Calculated properties

r²SCAN+rVV10 gives a surface Mo atom (bonded to 10 Mo, and to Cl of the adsorbate; 0.1 Å above the adsorbate-free surface's top heavy atom; one of 2 alike) beside intact adsorbed Si(nPr)Cl3 on bare Mo(110) slab (adsorbed at a surface density of 0.89 × 10¹⁴ per cm²) (remark: at best metastable, as a reacted form is lower) a shortest bond length Mo-Mo of 2.70 Å, a longest bond length Mo-Mo of 3.16 Å and a bond length Mo-Cl (to the adsorbate) of 2.73 Å.